trigonal MoW3Se4Te4 (P3m1), neutral tungsten antisite on the tellurium site (site 2 of 4), 36-site supercell, all Δμ = 0 relative to the elemental phases
functional: optB88-vdW
remark: doubtful: it includes the strain energy of another functional's geometry
formation energy E_f: 3.47 eV

HfSSe, substitutional bismuth impurity at the hafnium site in a sheet, 25% Bi substitution
functional: DFT-PBE
out-of-plane distance between the outermost atoms: 3.101 angstrom
⟨d⟩ from the doped site to its 6 NNs: 2.799 angstrom
relative change in area per atom: 5.055 %

YbSi (Cmcm), neutral O interstitial, 32-atom cell
functional: DFT (r2SCAN)
maximum change in position of a host atom: 0.289 angstrom

wurtzite SiGe (P63mc)
functional: DFT (r2SCAN)
remark: doubtful: it includes the strain energy of another functional's geometry
ΔHf: 0.04 eV per atom

TaTeF2 (P4/mmm)
functional: rSCAN
DOS within ~0.4 eV of EF: 0.548 states/eV per atom

rhombohedral AlGa2In2As5(11-20) surface (R3m), d_slab = 8.2 Å
functional: DFT-PBEsol
E_vac − E_CBM: 4.02 eV

B1 LiCl(110) surface, d_slab = 8.9 Å
functional: DFT-PBEsol
E_surf: 0.39 J/m²

tetragonal SiO2(100) surface (I41/amd), d_slab = 3.5 Å
functional: DFT-PBE
E_surf: 0.76 J/m²
lab value: SiO2 (amorphous): mean surface energy = 0.259 J/m² (296 K, surface in air, HF solution calorimetry)